DFT results

r2SCAN run on orthorhombic La5Sn2Bi2 (Cmce) finished: average formation energy E_f for a vacancy set = 1.49 eV